[r2SCAN+rVV10] Ag2Al2Te3S [C2], (110) surface, ending in Ag over Te and, on the other side, ending in Te over Al, Te and Al: mean surface energy γ = 0.45 J m-2, tensile surface stress averaged over both faces and all in-plane directions = 0.4 N/m
[r2SCAN on a learned potential's paths] antifluorite Mg2Ge [Fm-3m], Mg migration by the vacancy mechanism, charge: 2, path: the easiest: barrier height for migration = 0.51 eV
[DFT (r2SCAN)] (001)-oriented Ir5Co4 surface [Immm, no. 71], terminated by 3 Ir over Co2Ir and, on the other side, terminated by Co2Ir over Co2Ir: mean surface energy γ = 2.69 J m-2, tensile surface stress averaged over both faces and all in-plane directions = 2.7 N/m
[r2SCAN with HSE06 band edges] GaScMgO4 [Imma, no. 74], Sc monovacancy (VSc): zero-phonon line energy E_ZPL for capture of an electron by the defect with charge -2 = 1.90 eV, E_rel (e⁻ capture at q = -2) = 1.05 eV, mean phonon energy of the q → q − 1 electron-capture transition with q = -2 = 60 meV, lower limit on the Huang–Rhys factor for electron capture by a center of charge -2 = 17.5, classical energy barrier to non-radiative electron capture by the defect in charge state -2 = 0.17 eV, photoluminescence peak energy for radiative recombination of a conduction-band electron with the defect in charge state -2 = 0.85 eV